{"compound": "RbPbInTe3", "space_group": "Cmcm", "method": "r2SCAN+rVV10", "avg. Bader charge (Rb) [e]": 0.80, "avg. Bader charge (Pb) [e]": 0.78, "avg. Bader charge (In) [e]": 0.75, "avg. Bader charge (Te) [e]": -0.78}
{"compound": "MnSi(BO3)2", "space_group": "R-3", "method": "r2SCAN+U", "avg. Bader charge (Mn) [e]": 1.60, "avg. Bader charge (Si) [e]": 3.35, "avg. Bader charge (B) [e]": 2.43, "avg. Bader charge (O) [e]": -1.64}
{"compound": "SrRhGa6", "space_group": "P4/mmm", "method": "r2SCAN meta-GGA", "avg. Bader charge (Sr) [e]": 1.35, "avg. Bader charge (Rh) [e]": -1.04, "avg. Bader charge (Ga) [e]": -0.05}
{"compound": "ordered V2Ga2.5Al0.5", "space_group": "P4/m", "method": "r2SCAN meta-GGA", "avg. Bader charge (V) [e]": 0.63, "avg. Bader charge (Ga) [e]": -0.66, "avg. Bader charge (Al) [e]": 0.77}
{"compound": "Cu2MgSiSe2S2", "space_group": "Fmm2", "method": "r2SCAN meta-GGA", "avg. Bader charge (Cu) [e]": 0.47, "avg. Bader charge (Mg) [e]": 1.67, "avg. Bader charge (Si) [e]": 2.40, "avg. Bader charge (Se) [e]": -1.17, "avg. Bader charge (S) [e]": -1.33}
{"compound": "Sr2Pt4AlSi3", "space_group": "P-4m2", "method": "r2SCAN meta-GGA", "avg. Bader charge (Sr) [e]": 1.40, "avg. Bader charge (Pt) [e]": -1.70, "avg. Bader charge (Al) [e]": 1.89, "avg. Bader charge (Si) [e]": 0.70}
{"compound": "CsAgPuS3", "space_group": "Cmcm", "method": "r2SCAN+rVV10", "avg. Bader charge (Cs) [e]": 0.81, "avg. Bader charge (Ag) [e]": 0.30, "avg. Bader charge (Pu) [e]": 1.93, "avg. Bader charge (S) [e]": -1.01}
{"compound": "Sc6Ir5Ag", "space_group": "Immm", "method": "r2SCAN meta-GGA", "avg. Bader charge (Sc) [e]": 1.62, "avg. Bader charge (Ir) [e]": -1.78, "avg. Bader charge (Ag) [e]": -0.85}
{"compound": "Rb3CdSn4", "space_group": "Pmmn", "method": "r2SCAN meta-GGA", "avg. Bader charge (Rb) [e]": 0.75, "avg. Bader charge (Cd) [e]": -0.18, "avg. Bader charge (Sn) [e]": -0.51}
{"compound": "Mg2CuAgAs2", "space_group": "Pm", "method": "r2SCAN meta-GGA", "avg. Bader charge (Mg) [e]": 1.63, "avg. Bader charge (Cu) [e]": -0.44, "avg. Bader charge (Ag) [e]": -0.63, "avg. Bader charge (As) [e]": -1.10}
{"compound": "melilite-type Eu2P3N7", "method": "r2SCAN meta-GGA", "avg. Bader charge (Eu) [e]": 1.96, "avg. Bader charge (P) [e]": 3.57, "avg. Bader charge (N) [e]": -2.09}
{"compound": "C14H17N3S", "space_group": "P-1", "method": "r2SCAN+rVV10", "avg. Bader charge (C) [e]": 0.17, "avg. Bader charge (H) [e]": 0.09, "avg. Bader charge (N) [e]": -1.30, "avg. Bader charge (S) [e]": -0.05}
{"compound": "Ba2NiBi5", "space_group": "I4mm", "method": "r2SCAN+rVV10", "avg. Bader charge (Ba) [e]": 1.23, "avg. Bader charge (Ni) [e]": -0.32, "avg. Bader charge (Bi) [e]": -0.43}
{"compound": "V6Mo5Fe", "space_group": "Immm", "method": "r2SCAN meta-GGA", "avg. Bader charge (V) [e]": 0.67, "avg. Bader charge (Mo) [e]": -0.66, "avg. Bader charge (Fe) [e]": -0.75}
{"compound": "Ag3MnO4", "space_group": "C2/c", "method": "r2SCAN+U", "avg. Bader charge (Ag) [e]": 0.67, "avg. Bader charge (Mn) [e]": 1.94, "avg. Bader charge (O) [e]": -0.99}
{"compound": "CoNi2Pt6", "space_group": "P-1", "method": "r2SCAN meta-GGA", "avg. Bader charge (Co) [e]": 0.70, "avg. Bader charge (Ni) [e]": 0.43, "avg. Bader charge (Pt) [e]": -0.26}